Computed values

1. adsorbate-free Mo (110) facet, surface Mo atom (bonded to 10 Mo, and to Cl of the adsorbate; level with the adsorbate-free surface's top heavy atom; one of 6 alike) beside the adsorbed product of the step MoCl5 → MoCl4* + Cl*, adsorbed at an areal density of 0.89/nm²: r2SCAN ΔSCF on r2SCAN+rVV10 geometries (remark: its lab check passed, but had no case like this; the product may have lower forms) core-level Mo 3d5/2 binding energy (from the Fermi level, calibrated to one measured line) 227.72 eV, core-level Mo 3d5/2 binding-energy shift (relative to the substrate's own line) -0.18 eV, initial-state part of the Mo 3d5/2 shift (relative to the substrate's own line) -0.04 eV, final-state (screening) part of the Mo 3d5/2 shift (relative to the substrate's own line) -0.14 eV